Calculated properties

compound & symmetry & case & method & remark & result \\
\hline
NaGeP & P6₃mc & - & r²SCAN+rVV10 & - & hole mass (harmonic mean over directions) 0.434 m_e \\
Ba₂Sr₃Nb₄O₁₅ & P3m1 & - & N12 & doubtful & hole mass (harmonic mean over directions) 1.705 m_e \\
Ba3SrCu2Si4O14 & Cm & - & r²SCAN & doubtful & hole mass (harmonic mean over directions) 2.362 m_e \\
Sr₄SiGeO₈ & Cmmm & - & r²SCAN & doubtful & hole mass (harmonic mean over directions) 1.427 m_e \\
RbSc₅Te₄Se₄ & Cm & - & r²SCAN & - & hole mass (harmonic mean over directions) 0.303 m_e; energy of mixing from RbSc5Te8 and RbSc5Se8 in the C2/m structure 12.98 meV/atom \\
Ca2Pb4Se3S3 & Pmmm & - & r²SCAN-L & - & hole mass (harmonic mean over directions) 0.308 m_e; median energy of the optical transitions 3.750 eV \\
Sc₄SiGe₃O₁₄ & P1 & - & HLE16 & - & hole mass (harmonic mean over directions) 2.619 m_e \\
LaBi₂Sc₃O₉ & Cm & - & mBJ & - & hole mass (harmonic mean over directions) 1.570 m_e \\
CaBiSe₂Br & C2/m & - & r²SCAN & - & hole mass (harmonic mean over directions) 1.775 m_e \\
RuTlF₆ & R3̄m & - & optPBE-vdW & - & hole mass (harmonic mean over directions) 2.403 m_e; largest spin moment on one atom 2.063 μB \\
P2S3 & Pmn21 & - & r²SCAN+D3(BJ) & - & hole mass (harmonic mean over directions) 1.723 m_e \\
AgBSe₂ & P1̄ & - & r²SCAN+D3(BJ) & - & hole mass (harmonic mean over directions) 0.542 m_e \\
Zn2SnSiP4 & C2 & - & rSCAN & - & hole mass (harmonic mean over directions) 0.266 m_e \\
GaAl₄N₅ & Immm & - & TASK & - & hole mass (harmonic mean over directions) 0.666 m_e \\
BaSrZr₂O₆ & Imm2 & - & vdW-DF-cx & doubtful & hole mass (harmonic mean over directions) 2.323 m_e \\
CoPTe & P2₁3 & - & LDA & - & hole mass (harmonic mean over directions) 0.366 m_e \\
HfGeO₄ (hafnium germanate) & I4₁/amd & - & PBEsol & - & hole mass (harmonic mean over directions) 2.319 m_e; shear modulus (Hill average) 91.61 GPa; Young's modulus (Hill average) 240.9 GPa; elastic constant C11 384.9 GPa; elastic constant C12 83.33 GPa; elastic constant C13 143.9 GPa \\
Mg2BrI3 & Pm & sheet, 1 layer & LDA & - & hole mass (harmonic mean over directions) 0.474 m_e \\
ZnIn₂S₄ (indium zinc sulfide) & P4̄2m & - & HLE17 & - & hole mass (harmonic mean over directions) 0.620 m_e \\
Cd₃HgBeSTe₄ & Pm & - & r²SCAN & - & hole mass (harmonic mean over directions) 0.220 m_e; energy of mixing from Cd4BeSTe4 and Hg4BeSTe4 in the R3m structure -2.568 meV/atom \\
Mg₂PtS₄ & Imma & - & r²SCAN & doubtful: the gap is so narrow that the bands may be inverted & hole mass (harmonic mean over directions) 0.835 m_e \\
Cs₂KMoCl₆ & Fm3̄m & - & r²SCAN & - & hole mass (harmonic mean over directions) 3.424 m_e; largest spin moment on one atom 2.495 μB \\
Pb4Cd3S3Se4 & Cm & - & PBEsol & doubtful: the gap is so narrow that the bands may be inverted & hole mass (harmonic mean over directions) 0.276 m_e \\
In₂AlGa₃P₆ & Cm & - & r²SCAN & - & hole mass (harmonic mean over directions) 0.261 m_e; energy of mixing from InGa2P3 and InAl2P3 in the C2/m structure -1.820 meV/atom \\
Ga₄AlP₄Sb & Cm & - & r²SCAN+rVV10+SOC & doubtful & hole mass (harmonic mean over directions) 0.299 m_e \\
Ga₆AsP₄Sb & P1 & - & r²SCAN & - & hole mass (harmonic mean over directions) 0.197 m_e; energy of mixing from Ga6P5Sb and Ga6As5Sb in the Cm structure -0.349 meV/atom \\
Lu4Te3S2O2 & C2 & - & mBJ & - & hole mass (harmonic mean over directions) 0.344 m_e \\
Ru₄SbAs₃S₄ & P1 & - & r²SCAN & - & hole mass (harmonic mean over directions) 1.105 m_e; energy of mixing from RuAsS and RuSbS in the P21 structure 30.72 meV/atom \\
InGa₃Al₃N₇ & Cm & - & r²SCAN & - & hole mass (harmonic mean over directions) 0.771 m_e; energy of mixing from In4Al3N7 and Ga4Al3N7 in the Imm2 structure 13.85 meV/atom \\
Ca₂MgS₃ & P3̄m1 & - & LDA & - & hole mass (harmonic mean over directions) 0.494 m_e \\
InGa₃Al₂N₆ & P31m & - & r²SCAN & - & hole mass (harmonic mean over directions) 0.529 m_e \\
La₄N₂SSe₂ & C2/m & - & PBEsol & - & hole mass (harmonic mean over directions) 0.590 m_e; shear modulus (Hill average) 29.04 GPa; Young's modulus (Hill average) 75.18 GPa; Poisson's ratio (Hill average) 0.294; longitudinal speed of sound in a polycrystal 4.051 km/s \\